Calculated properties

According to PBE0-D3(BJ)//ωB97X-D3(BJ), gaseous V(OMe) (name: methoxovanadium) (remark: the triplet is spin-contaminated, so the true gap may differ much) has a ΔE$_{elec}$(triplet − quintet) of 0.63 eV.
At the DD-r²SCAN level, v$_{Ga}$–H$_{i}$ in α-gallium(III) nitride (total magnetic moment 2 μB for q = 0 and 1 μB for q = -1) (remark: the spin is unsure; from an extrapolated curve; such barriers missed their lab check, and real ones can be far lower) shows a height of the crossing point above the initial-state minimum in the configuration coordinate diagram, electron capture at q = 0 of 0.92 eV.
According to DFT (r2SCAN), an O atom (bonded to 1 In, 1 Ga and 1 Zn; 3.71 Å from the defect) at interstitial H (charge +1; as a hydroxyl; nearest metals Zn at 2.5 Å, In at 2.7 Å, Ga at 2.8 Å, Ga at 3.0 Å and In at 3.1 Å) in In-Ga-Zn oxide (amorphous, 3:1:2 metal atomic ratio) (remark: not checked against measurements; a learned potential made the glass; the structure isn't a minimum in HSE06; without the cell's charged background, about 0.2 eV higher per unit of positive charge; with the core hole its sign may differ) has an initial-state O 1s core-level binding energy shift relative to the O average in the defect-free film of 0.00 eV and an O 1s binding energy shift in the initial-state approximation, relative to the same atom without the defect of 0.08 eV.
According to DFT (r2SCAN), an O atom (bonded to 3 In; 3.04 Å from the defect) at interstitial H (charge -1; as a hydroxyl; nearest metals In at 2.6 Å, In at 2.7 Å, In at 3.0 Å, In at 3.2 Å and In at 3.2 Å) in amorphous In2O3 (remark: such values missed their lab check; a learned potential made the glass; it may ionize in a larger cell; metals trap two of the electrons, and in HSE06 such forms are almost never as stable as charge +1; includes a lasting rearrangement of the glass) has a ¹⁷O QCC (C_Q) of 4.06 MHz and an electric field gradient asymmetry parameter of 0.06.
At the DFT (r2SCAN) level, polar orthorhombic (Pca21) HfO2 with Mo on 12.5% of the cation sites and compensating vacancies on 6.25% of the cation sites (stress-free, one quasi-random Hf26Mo4O64 cell) (remark: the cell is held, and may deform if free) shows a ⟨ε^S⟩, static relative permittivity of 28.5, a static dielectric constant along the long a axis at fixed strain of 21.4, an ε$_{b}$ at fixed strain (static) of 27.9 and an ε$_{33}$^S (static, polar axis c) of 36.2.
According to r²SCAN+rVV10, one Ru atom on free-standing graphene with a single C vacancy (where it lands) has a q$_{Bader}$(Ru) of 0.62 e, a Hirshfeld-partitioned spin magnetization on Ru of 0.00 Bohr magnetons, a M$_{tot}$ of 0 Bohr magnetons and a minimum Ru–C distance of 1.87 Å.
According to RPBE//r²SCAN+rVV10, tricarbonyl(1,3-cyclohexadiene)ruthenium adsorbed on pristine Cu(111) (supercell area of 0.88 nm²) (remark: not checked against measurements; a lower, reacted state exists) has a molecular ΔE$_{ads}$ (negative for binding) of 1.38 eV.
According to RPBE//rev-vdW-DF2, Hdmpd adsorbed on Ru(10-11) (Hdmpd: 2,4-dimethyl-1,3-pentadiene) (remark: the same calculation in rev-vdW-DF2 missed its lab check on binding energies) has a free energy of adsorption with harmonic vibrational contributions at 200 °C and 10 Pa of 0.64 eV, a free energy of adsorption with harmonic vibrational contributions at 300 °C and 10 Pa of 0.95 eV and a free energy of adsorption with harmonic vibrational contributions at 400 °C and 10 Pa of 1.26 eV.